formula	space group	theory	remark	highest Γ-point phonon frequency [cm^-1]
Nb2WMo	P4/mmm	PET-OMat-S (machine-learned potential)	without LO-TO splitting	253
hexagonal Ti₄AuC₂Sb	No. 187	PET-OMat-S (machine-learned potential)	without LO-TO splitting	595
monoclinic ZrTa₈Nb₂	No. 12	DFT (PBEsol)	without LO-TO splitting	192
monoclinic V₃W₆Cr₂	No. 12	DFT (PBEsol)	without LO-TO splitting	318
monoclinic PdAuAg₄	No. 12	EAM (force field)	without LO-TO splitting	182
tetragonal Ta₄Nb₅Rh	No. 123	PET-MAD-S 1.6 (machine-learned potential)	without LO-TO splitting	211
monoclinic HfTa₆Mo₂	No. 12	DFT (PBEsol)	without LO-TO splitting	199
monoclinic Pb₃SSeTe	No. 12	DFT (PBEsol)	without LO-TO splitting	187